Crystal & Symmetry & Case & Method & Remark & Surface energy [J/m2] \\
\hline
FeBi25O39 & P1 & (101) surface plane & r²SCAN+U & - & 0.58 \\
AuCs2H2I & P4/mmm & (112) surface plane & r²SCAN+rVV10 & - & 0.25 \\
InGaS2 & P2/m & (100) surface & r²SCAN+rVV10 & perhaps lowered by a distortion & 0.56 \\
SeCl2 & P212121 & (001) surface & r²SCAN+D4 & - & 0.08 \\
Na4F & R-3m & (10-14) surface plane & r2SCAN & - & 0.24 \\
In7AlP8 & F-43m & (311) surface & r²SCAN+rVV10 & - & 1.07 \\
Cs5TlSc2B4O12 & P-1 & (102) surface plane & r2SCAN & - & 0.27 \\
Al4AgNaK2S8 & P21/c & (001) surface plane & r²SCAN+rVV10 & - & 0.56 \\